Calculated properties

formula & space group & functional & density of states N(E) averaged over approximately EF ± 0.2 eV [states/eV per atom] & average vF [10⁵ m/s] & spin polarization ratio near the Fermi energy [%] & largest atomic spin magnetic moment [μ_B] \\
\hline
trigonal Co1 Fe1 Ni1 & P3m1 & DFT (r2SCAN) & 0.974 & 2.977 & -72.82 & 2.756 \\